Simulation summary

monoclinic yttrium palladium silicide (Y₂PdSi) (space group P2₁/m) by r²SCAN -> mean distance between the silicon site and the 9 closest atoms 2.951 Å